First-principles data

Crystal	Case	Functional	Remark	IR intensity per cell with the field normal to the surface [km/mol]
silicon (001) (clean, 2x1 reconstruction)	band of the bend of SiH bonded to two Cl and Si (the higher in wavenumber of 2 such; one mode per cell) at the reacting site after the step SiH2Cl2(g) → SiHCl2* + H* (at the two atoms of one dimer (bare Si and bare Si)), 2.4 nm² cell	rev-vdW-DF2	not checked against measurements; the product may have lower forms	0.0